Calculated properties

## zirconium ruthenium nitride (Zr$_{4}$RuN$_{2}$) in Cmcm, #63, Ti-for-Zr substitution (next to 2 N and 2 Ru), 1 out of 16
BEEF-vdW results
remark: doubtful: it includes the strain energy of another functional's geometry
substitution energy: 0.3 eV

## scandium zirconium nitride (ScZrN$_{2}$) in R$\bar{3}$m, #166, (11$\bar{2}$0) facet, 6.4-Å-thick slab
PBEsol results
density of states within about 0.2 eV of the Fermi level: 0.467 states/eV per atom

## gamma-Sr$_{2}$GeSe$_{4}$, I-for-Se substitution (3-fold site), 1 out of 16
r²SCAN results
substitution energy: 0.8 eV

## Ti-V-Mo compound Ti$_{2}$VMo$_{5}$ in I4/mmm, #139, neutral Mo antisite on the vanadium site, 32-atom supercell
r²SCAN results
mean outward shift of the defect site's first shell of neighbours: 0.010 Å
largest shift of a host atom: 0.022 Å

## Al7As6Sb in Cm, Si substituting for Al (site 5 of 7), 1 in 21
r²SCAN results
calculated widest gap near the Fermi level: 1.288 eV
calculated gap between filled and empty levels: 0.000 eV

## zirconium titanium nickel silicide (ZrTi$_{2}$NiSi$_{4}$) in Pm, #6, neutral Ni-site vacancy, 32-atom supercell, referenced to the pure elements
HSE06 results
remark: doubtful: it includes the strain energy of another functional's geometry
defect formation energy: 1.4 eV

## MnCoNi2 in I4/mmm, (100) surface, 6.9 Å film
N12 results
net moment: 1.4 μB per atom

## Ca3RhSn3 in C2/m, (001) surface, 14.2 Å film
PBEsol results
work function: 3.7 eV

## Ni-Au-Sn compound Ni$_{4}$Au$_{2}$Sn$_{7}$, thin film exposing the (001) face, about 8 Å thick, orientation given in the ordered crystal's axes, with silicon in place of the outermost tin
r²SCAN results
calculated band gap: 0.0 eV

## Fe3NiB4 in Imm2
PBEsol results
volume: 8 Å³ per atom

## In$_{3}$Ga$_{3}$P$_{2}$As$_{4}$ in P1, #1, Si-for-As substitution (site 3 of 4), 1 out of 8
r²SCAN results
calculated gap between filled and empty levels: 0.000 eV

## (11$\bar{2}$0) ordered Sn$_{0.2}$Ge$_{0.8}$S$_{0.6}$Te$_{0.4}$ surface in R3m, #160, 6.0-Å-thick slab
PBEsol results
electron affinity: 4.2 eV